Simulation summary

α-cristobalite SiO<sub>2</sub>(101) surface with 4.9 single silanol groups per nm², C atom (in C9H17N2O3Zr; bonded to H, 2 C and Zr; C-C 1.38 to 1.42 Å, C-Zr 2.53 Å) of the adsorbed product of the step O-Zr(C5H5)(NMe2)2* + O3 → O-Zr(NMe2)2(C5H5O3)* (earlier: ZrCp(NMe2)3 binds at O-H and loses NMe2 as HNMe2), θ = 0.61 nm⁻²; r²SCAN ΔSCF on r²SCAN+rVV10 geometries (remark: its lab check passed, but had no case like this; the product may have lower forms; less sure, as electrons probably drifted into a level that the hole pulls down); binding energy E<sub>b</sub> of the carbon 1s level with respect to the vacuum level of the surface without adsorbates (calibrated to one measured line) 291.04 eV
bare monoclinic HfO2(001), C atom (bonded to H, O and 2 C) of intact adsorbed AlMe2(OiPr), coverage 0.95 per nm²; r²SCAN ΔSCF on r²SCAN+rVV10 geometries (remark: its lab check passed, but had no case like this; the surface is metastable, as it has a lower form; at best metastable, as a reacted form is lower; a bond of the surface opens); binding energy E<sub>b</sub> of the carbon 1s level with respect to the vacuum level of the surface without adsorbates (calibrated to one measured line) 292.12 eV
Si(100)-(2×1), with one F on each dimer atom, C atom (in C2H6N; bonded to 3 H and N; one of 2 alike) of reacted Ta(NMe2)5 (split into C8H24FN4Ta (with F from the slab, with no bond to the surface) and C2H6N (on Si)), coverage 0.85 per nm²; r²SCAN ΔSCF on r²SCAN+rVV10 geometries (remark: its lab check passed, but had no case like this; other products may be lower); binding energy E<sub>b</sub> of the carbon 1s level with respect to the vacuum level of the surface without adsorbates (calibrated to one measured line) 291.18 eV
clean Co(0001), C atom (bonded to 3 H and S) of intact adsorbed MeSO3H, θ = 1.19 nm⁻²; PBEsol ΔSCF on r²SCAN+rVV10 geometries (remark: its lab check passed, but had no case like this; at best metastable, as a reacted form is lower); BE(C 1s) relative to the Fermi edge with single-line experimental calibration 285.48 eV
am-Al<sub>2</sub>O<sub>3</sub> with a surface OH concentration of 7.2 per nm², C atom (bonded to 2 H, N and C; one of 6 alike) of intact adsorbed Ta(NtBu)(NEt2)3, θ = 0.45 nm⁻²; HSE06 ΔSCF on r²SCAN+rVV10 geometries (remark: its lab check passed, but had no case like this; one small patch, and a learned potential made the glass; the surface is metastable, as it has a lower form; at best metastable, as a reacted form is lower); binding energy E<sub>b</sub> of the carbon 1s level with respect to the vacuum level of the surface without adsorbates (calibrated to one measured line) 290.02 eV
adsorbate-free β-Si<sub>3</sub>N<sub>4</sub>(0001), C atom (bonded to O and Co, and to N of the surface; one of 2 alike) of intact adsorbed dicobalt hexacarbonyl tert-butylacetylene, θ = 0.67 nm⁻²; PBEsol ΔSCF on r²SCAN+rVV10 geometries (remark: its lab check passed, but had no case like this; the surface is metastable, as it has a lower form; partly dissociated, with a bond stretched by over 18%; at best metastable, as a reacted form is lower; a bond of the surface opens; less sure, as electrons probably drifted into a level that the hole pulls down); binding energy E<sub>b</sub> of the carbon 1s level with respect to the vacuum level of the surface without adsorbates (calibrated to one measured line) 292.22 eV
anatase TiO<sub>2</sub>(001) hydroxylated to 4.7 terminal OH groups/nm², C atom (in C8H19O3Ti; bonded to 3 H and C; one of 6 alike) of the adsorbed product of the step O-Ti(OtBu)3* + H2O → O-Ti(OH)(OtBu)2* + tBuOH (earlier: Ti(OtBu)4 binds at O-H and loses OtBu as tBuOH), θ = 0.78 nm⁻²; r²SCAN ΔSCF on r²SCAN+rVV10 geometries (remark: its lab check passed, but had no case like this; the real surface's full reconstruction is left out; the product may have lower forms); binding energy E<sub>b</sub> of the carbon 1s level with respect to the vacuum level of the surface without adsorbates (calibrated to one measured line) 290.13 eV
bare monoclinic ZrO2(-111), C atom (bonded to 2 H, C and Ga, and to Zr of the surface) of intact adsorbed GaEt3, coverage 0.75 per nm²; PBEsol ΔSCF on r²SCAN+rVV10 geometries (remark: its lab check passed, but had no case like this); binding energy E<sub>b</sub> of the carbon 1s level with respect to the vacuum level of the surface without adsorbates (calibrated to one measured line) 288.70 eV
bare Al(111), C atom (in C6MoO5; bonded to Mo, and to 3 Al of the surface) of reacted Mo(CO)6 (split into C6MoO5 (on Al) and O (on Al)), coverage 0.91 per nm²; RPBE ΔSCF on r²SCAN+rVV10 geometries (remark: its lab check passed, but had no case like this; other products may be lower); BE(C 1s) relative to the Fermi edge with single-line experimental calibration 281.57 eV
bare Mo(110), C atom (bonded to 2 H, N and C) of intact adsorbed (3-aminopropyl)triethoxysilane, coverage 0.65 per nm²; RPBE ΔSCF on r²SCAN+rVV10 geometries (remark: its lab check passed, but had no case like this); BE(C 1s) relative to the Fermi edge with single-line experimental calibration 286.20 eV
clean Cu<sub>2</sub>O(111) surface, C atom (in C2H5; bonded to 3 H and C) of reacted GaEt3 (split into C4H10Ga (on O) and C2H5CuO (with CuO from the slab, with no bond to the surface)), θ = 0.81 nm⁻²; PBEsol ΔSCF on r²SCAN+rVV10 geometries (remark: its lab check passed, but had no case like this; another termination may be more stable; the surface is metastable, as it has a lower form; includes a rearrangement of the slab; other products may be lower); binding energy E<sub>b</sub> of the carbon 1s level with respect to the vacuum level of the surface without adsorbates (calibrated to one measured line) 289.56 eV
bare AlN(10-10), C atom (bonded to 2 C and F) of intact adsorbed hexafluorobutadiene, coverage 1.08 per nm²; r²SCAN ΔSCF on r²SCAN+rVV10 geometries (remark: its lab check passed, but had no case like this; at best metastable, as a reacted form is lower; less sure, as electrons probably drifted into a level that the hole pulls down); binding energy E<sub>b</sub> of the carbon 1s level with respect to the vacuum level of the surface without adsorbates (calibrated to one measured line) 292.23 eV
OH/H-terminated Si<sub>0.5</sub>Ge<sub>0.5</sub>(100) (OH on Si and H on Ge of each dimer, alternating sides along the row), C atom (in C11H24N3Zr; bonded to H, 2 C and Zr; one of 5 alike) of reacted ZrCp(NMe2)3 (turned into C11H24N3Zr (with H from the slab, on O)), θ = 0.82 nm⁻²; HSE06 ΔSCF on r²SCAN+rVV10 geometries (remark: its lab check passed, but had no case like this; one random arrangement of the alloy; other products may be lower); binding energy E<sub>b</sub> of the carbon 1s level with respect to the vacuum level of the surface without adsorbates (calibrated to one measured line) 289.41 eV
clean Cu(111), C atom (bonded to H and 2 C; one of 2 alike) of intact adsorbed InCp, θ = 1.14 nm⁻²; RPBE ΔSCF on r²SCAN+rVV10 geometries (remark: its lab check passed, but had no case like this); BE(C 1s) relative to the Fermi edge with single-line experimental calibration 284.33 eV
am-InGaZnO<sub>4</sub> with a surface OH concentration of 6.9 per nm², C atom (bonded to 3 H and N; one of 2 alike) of intact adsorbed (3-dimethylaminopropyl)dimethylindium, θ = 0.86 nm⁻²; HSE06 ΔSCF on r²SCAN+rVV10 geometries (remark: its lab check passed, but had no case like this; one small patch, and a learned potential made the glass; the surface is metastable, as it has a lower form; partly dissociated, with a bond stretched by over 18%; a bond of the surface opens); binding energy E<sub>b</sub> of the carbon 1s level with respect to the vacuum level of the surface without adsorbates (calibrated to one measured line) 290.50 eV
bare Ge(100) p(2×2) surface with tilted dimers, C atom (bonded to 3 H and Si; one of 3 alike) of intact adsorbed SiHMe3, θ = 0.78 nm⁻²; HSE06 ΔSCF on r²SCAN+rVV10 geometries (remark: its lab check passed, but had no case like this); binding energy E<sub>b</sub> of the carbon 1s level with respect to the vacuum level of the surface without adsorbates (calibrated to one measured line) 289.18 eV